Calculated properties

Sr₂Ga₃Sn (Fmmm), (110) surface by r2SCAN → E_surf 0.82 J/m²
Zn₂SiO₅ (Imm2), (110) surface by r2SCAN → E_surf 1.06 J/m²
Zr2N (P42/mnm), (221) surface by r2SCAN → E_surf 2.23 J/m²
Cu₂SnTe₃ (Imm2), (011) surface by r2SCAN+rVV10 → E_surf 0.49 J/m²
Hf₅Si₃N (P6₃/mcm), (11-22) surface by r2SCAN → E_surf 2.02 J/m²
Li₁₀BaMg₂ (Fmmm), (021) surface by r2SCAN → E_surf 0.49 J/m²
Cu2ZnGeSe2S2 (Pmn21), (110) surface by r2SCAN → E_surf 0.30 J/m²
La₃BiTe₂ (Cmmm), (100) surface by r2SCAN → E_surf 0.47 J/m²